First-principles data

| Crystal | Space group | Method | Result |
|---|---|---|---|
| Rb8As2Te | No. 71 | r2SCAN+rVV10 | electron density of states mass 0.21 m_e; effective density of conduction states at 300 K 2.4e+18 per cm³; distance to the next conduction band 1.05 eV; hole mass 3.5 m_e; hole density of states mass 4.7 m_e; effective density of valence states at 300 K 2.5e+20 per cm³ |
| ScCu2Au8 | C2/m | r²SCAN | interband ε2 (3 eV) 11; interband ε2 (5 eV) 6.3 |
| BaUHfS6 | No. 163 | r2SCAN+rVV10 | quadrupole coupling size (S) 2.57 MHz; highest NQR line (S) 1.35 MHz |
| Zr3NiBi | No. 11 | r²SCAN | interband ε2 (0.5 eV) 72; interband ε2 (0.75 eV) 55; interband ε2 (1 eV) 36; interband ε2 (1.25 eV) 26; interband ε2 (1.5 eV) 23; interband ε2 (2 eV) 17 |
| V7W2Mo2 | No. 12 | r²SCAN | plasma frequency 5.06 eV; rms Fermi velocity 3.83 ×10⁵ m/s; resistivity times mean free path 8.26 ×10⁻¹⁶ Ω m²; lowest plasma frequency 4.91 eV; highest plasma frequency 5.18 eV; resistivity times mean free path along best axis 7.94 ×10⁻¹⁶ Ω m² |
| Sc4Ru2ZnSn | No. 166 | r²SCAN | mean interband ε2 from 800 to 2500 nm 33 |
| Mn3Sn2 | No. 62 | r²SCAN | states at the Fermi level per eV per atom of its element (Mn 3d) 0.69; states at the Fermi level per eV per atom of its element (Sn 5s) 0.044; states at the Fermi level per eV per atom of its element (Sn 5p) 0.24 |
| Ba2Sr6MnTi7O24 | No. 35 | r2SCAN+U | bulk over shear modulus 1.44; longitudinal sound speed 7.61 km/s; transverse sound speed 4.57 km/s; mean sound speed 5.05 km/s; Debye temperature 656 K; minimum lattice thermal conductivity 1.8 W/(m K) |
| SrAuZnGa2 | No. 119 | r²SCAN | interband ε2 (0.5 eV) 56; interband ε2 (0.75 eV) 32; interband ε2 (1 eV) 17; interband ε2 (1.25 eV) 16; interband ε2 (1.5 eV) 15; interband ε2 (2 eV) 14 |
| C14H20O2S | P1 | r2SCAN+rVV10 | theoretical least direct gap 3.41 eV |
| ScAgGa | C2/m | r²SCAN | colour CIELAB (L*) 74; colour CIELAB (a*) 1; colour CIELAB (b*) 5; colour CIELAB (C*) 5 |
| V3O4F2 | No. 2 | r2SCAN+U | energy above hull 26 meV/atom; density 4.41 g/cm³ |
| ErYO2Br2 | No. 99 | r2SCAN+rVV10 | distance to the next valence band 0.05 eV |
| Na2CePrS4 | No. 10 | r2SCAN shifted to the HSE06 gap | refractive index at long wavelengths 2.07; electronic permittivity 4.28; refractive index at 589 nm 2.13; birefringence at long wavelengths 0.109; birefringence at 589 nm 0.128; Abbe number 22 |
| Ba2Sr3GaAl5 | No. 187 | r²SCAN | volume 29.9 Å³/atom |
| Rb2FeCrF6 | I4/mmm | r2SCAN+U | distance to the next valence band of its spin 0.70 eV |